Formula	Symmetry	Case	Method	Remark	Result
missing oxygen atom in the amorphous Ga2O3 network	-	-	HISS	a learned potential made the glass; not checked against measurements; in r2SCAN it would probably ionise first at most sites; a larger cell would probably lower r2SCAN's barrier at most sites	standard deviation over sites of the lowest single-hop vacancy migration barrier, charge 0 0.77 eV
beta-Si3N4	P63/m	interstitial O	HSE06 hybrid DFT	a lower state may be missing; the host's gap may be too narrow; this method missed its lab check	(0/−2) charge transition level above the VBM 2.53 eV; (0/−2) charge transition level below the CBM 3.24 eV
N-for-O substitution in amorphous In-Ga oxide with 2 In to every 1 Ga	-	on a fourfold O site with Ga (1.92, 1.93 Å) and In (2.12, 2.17 Å) neighbors in the pristine host, Fermi energy at the conduction band edge, with respect to ½N2 and ½O2	HSE06 (relaxed in HSE06)	a learned potential made the glass; not checked against measurements, and a related check on crystals missed; one site in one model	defect formation energy, q = +1 5.85 eV; defect formation energy, q = -1 3.89 eV
Ru(0001) with one fcc-bound H atom per top-layer Ru atom	-	O atom (in C4H9O; bonded to C, and to 3 Ru of the surface) of reacted butanal (turned into C4H9O (with H from the slab, on Ru)), 0.99 nm⁻² coverage	PBEsol ΔSCF on r²SCAN+rVV10 geometries	not checked against measurements; other products may be lower	core-level O 1s binding-energy shift (relative to O bonded to C in gaseous butanal, after adding the adsorbate-free surface's work function) -1.76 eV
interstitial O in amorphous Ga-Zn oxide (Ga:Zn = 2:1)	-	at a site where it rests at charge 0 as a peroxide ion, with O bonded to Ga at 1.89 Å, Zn at 2.10 Å, and O bonded to Ga at 1.95 Å, Zn at 2.16 Å, Zn at 2.22 Å	r2SCAN meta-GGA	a learned potential made the glass; not checked against measurements, and a related check on crystals missed; the RPA puts such levels lower in energy; one site in one model; includes a lasting rearrangement of the glass	(0/−2) charge transition level below the CBM 1.48 eV
surface-fluorinated α-Al2O3(0001), 10.2 F nm⁻²	-	reaction Al(NH3)2* + 3 F* → Al vacancy + AlF3(NH3)2(g) at a top Al atom (originally bonded to 3 F and 3 O), with surface reconstruction, 1.37 nm² surface cell	rev-vdW-DF2//r²SCAN+rVV10	not checked against measurements; a state may be metastable; the starting site has a lower form; the surface has many rebuilt forms, and lower ones may exist	ΔE_des of the etch product 4.54 eV
isolated neutral Mn–Mo atom pair	-	lowest-lying state found, measured from the free-atom dissociation limit	scalar-relativistic r²SCAN	not checked against measurements	pair interaction energy at an interatomic distance of 0.6 Å 961.2 eV; pair interaction energy at an interatomic distance of 0.7 Å 526.7 eV; pair interaction energy at an interatomic distance of 0.8 Å 290.1 eV; pair interaction energy at an interatomic distance of 0.9 Å 164.5 eV; pair interaction energy at an interatomic distance of 1 Å 95.14 eV; pair interaction energy at an interatomic distance of 1.1 Å 55.09 eV
amorphous SiO2 with 4.1 OH per nm²	-	tetrakis(dimethylamido)hafnium adsorbed on a full inhibitor layer of trimethoxy(propyl)silane (bound by Si(nPr)(OMe)3 + H* → SiC5H13O2* + CH4O; 2.8 per nm²), less one molecule per cell,, 1.45 nm² cell	transition-state theory on rev-vdW-DF2//r²SCAN+rVV10	not checked against measurements; one patch of a glass that a learned potential made; the slab has a lower form; with estimated vibrations	Arrhenius activation energy of molecular desorption at 250 °C 0.63 eV; log10(k_des/s⁻¹) for molecular desorption at 150 °C 11.5; log10(k_des/s⁻¹) for molecular desorption at 250 °C 13.0
polar Pca2₁ HfO2 with cation-site Sc and anion-site F fractions of 12.5% and 6.25% respectively	-	cell relaxed to zero stress, single Hf28Sc4O60F4 SQS, all units switched together through Pbcm, oxygen penetrating the cation planes	r2SCAN meta-GGA	not checked against measurements	activation barrier for ferroelectric switching 155.9 meV per formula unit; energy offset of the reversed-polarization state from the starting state, without dopant migration -0.1 meV per formula unit; spontaneous polarization Ps (half the switched charge along c) 65.2 μC/cm2
clean Ge(001)-2×1, strained by −1.5% in its plane	-	reaction PH3(g) → PH2* + H* (dissociative adsorption) at the two atoms of one dimer (bare Ge and bare Ge), 2.48 nm² cell	r²SCAN+rVV10	-	TS distance between the P and Ge atoms that become bonded 2.35 angstrom; TS distance between the H and Ge atoms that become bonded 1.94 angstrom; R(P-H) in the transition-state geometry, bond broken 1.65 angstrom; lower-bound estimate of the transition structure's imaginary frequency 887 cm⁻¹
clean W(110) surface	-	(cyclopentadienyl)tris(dimethylamido)hafnium adsorbed on a full inhibitor layer of trimethoxy(propyl)silane (bound by Si(nPr)(OMe)3 → SiC5H13O2* + CH2O* + ½ H2; 2.0 per nm²), less one molecule per cell,, slab cell with a surface area of 1.48 nm²	r²SCAN+rVV10	not checked against measurements; the reference layer relaxed to a lower form	non-dissociative adsorption energy (negative if bound) -1.85 eV
the aqueous cleavage of the Si-N bond of Si(NH2)3-NH2 (a cluster model of silicon nitride) by HF with H3O⁺	-	3 further explicit waters, etchant at 1 mol/L, its parts already together, associative path	LC-ωPBE-D3(BJ)/SMD//B3LYP-D4	this method missed its lab check; ωB97M-V's Si-N barriers are far below those from measured etch rates	Gibbs free energy of activation ΔG‡ at 25 °C for the greatest climb from the reactants or any previously reached minimum 34.6 kJ mol⁻¹; common logarithm of the transition-state theory (TST) rate per bond per second with 1 molar pre-associated etchant at 25 °C 6.7
bare RuAl(110) surface	-	C atom (in C10H9Co2O4; bonded to O and Co, and to 2 Ru and Al of the surface) of reacted dicobalt hexacarbonyl tert-butylacetylene (split into C10H9Co2O4 (on Al and Ru), 2 × CO (on Ru) and H (on Ru)), 1.00 nm⁻² coverage	PBEsol ΔSCF on r²SCAN+rVV10 geometries	not checked against measurements; other products may be lower	core-level C 1s binding-energy shift (relative to C bonded to O and Co in gaseous CCTBA, after adding the adsorbate-free surface's work function) -2.99 eV
decomposition of chemisorbed or physisorbed CH3CHCH to surface-bound CH3CCH and H on Al/Sc-terminated Al3Sc(111)	-	-	r²SCAN+rVV10//rev-vdW-DF2	the same calculation in rev-vdW-DF2 missed its lab check	forward barrier Ea,fwd, referenced to the adsorbed reactant 0.44 eV
clean Ir(111) surface	-	surface Ir atom (bonded to 9 Ir, and to Cl and Hf of the adsorbate; 0.1 Å above the adsorbate-free surface's top heavy atom) beside the adsorbed product of the step HfCl4 → HfCl3* + Cl*, 0.98 nm⁻² coverage	r²SCAN+rVV10	the product may have lower forms	length of the shortest iridium–iridium bond 2.70 angstrom; longest Ir–Ir bond 2.79 angstrom; r(Ir_surf–Cl_ads) 2.53 angstrom; r(Ir_surf–Hf_ads) 3.15 angstrom
gaseous CrCl4	-	name: chromium tetrachloride	ωB97X-D3(BJ)	-	Hirshfeld charge on Cr 0.52 e; Hirshfeld charge q(Cl) per atom -0.13 e; Hirshfeld spin on Cr 1.88; Hirshfeld spin population ρ_spin of each Cl 0.03
substitutional Al at the Ti site 5.1 Å below the Si/Ti-terminated Ti5Si3(0001) surface	-	-	rev-vdW-DF2	run without spin, though it may be magnetic	z(Al) − z(top atoms of clean surface) -5.13 angstrom; Al off-centering distance 0.06 angstrom; minimum Al–Si interatomic distance 2.60 angstrom; minimum Al–Ti interatomic distance 3.11 angstrom; Bader effective charge of Al 0.92 e; Δr_max (host atoms) 0.12 angstrom
NiSi	Pnma	(102) surface, outer planes as cut: Ni/Si/Ni/Ni at depths of 0.0/0.1/0.6/1.3 Å, axes: 5.2 × 3.4 × 5.6 Å	RPBE//rev-vdW-DF2	not checked against measurements	surface energy (at mid-range chemical potentials) 2.39 J/m2
GaN (wurtzite), Lu content 16.7% of cation sites	-	(0001) growth plane, +1% biaxial strain, disorder represented by a single quasi-random Ga40Lu8N48 supercell	DFT-LDA	not checked against measurements	c-axis longitudinal speed of sound under open-circuit conditions 6.52 km/s
trimethyl(pyrrolidino)silane adsorbed on Si(100)-(2×1), with one Cl on each dimer atom	-	molecular adsorbate, areal density 0.85 nm⁻²	rev-vdW-DF2//r²SCAN+rVV10	not checked against measurements	adsorption energy (negative if bound) -0.51 eV
gas-phase reaction AlH2(acac) → AlH(acac) + H	-	acac: acetylacetonate	r²SCAN-D4//PBE0-D3(BJ)	not checked against measurements	ΔH_rxn at 298 K 333.6 kJ mol⁻¹
IrAl	Pm-3m	randomly placed interstitial N atoms, 2.8 per 100 lattice sites, begun on the site that a learned potential chose	r²SCAN on PBEsol geometries	the interstitials may not be on their most stable site; many interstitials left their starting site	approximate percentage of the projected density of states at EF on Ir atoms 97 %; approximate percentage of the projected density of states at EF on Al atoms 1 %; approximate percentage of the projected density of states at EF on N atoms 1 %
gaseous chd	-	name: 1,3-cyclohexadiene	binary-encounter-Bethe (BEB) theory on Hartree-Fock orbitals with an ωB97M-V threshold	not checked against measurements	electron energy at the ionization cross section maximum 74 eV
gas-phase reaction Al(CH3CH(CH3)O)Cl2 → Al(CH3)Cl2 + CH3CHO	-	-	r²SCAN+rVV10//PBE0-D3(BJ)	the same calculation in ωB97M-V missed its lab check on main-group barriers; the saddle lies below the separated products	activation enthalpy at 298 K (one step) 121.4 kJ mol⁻¹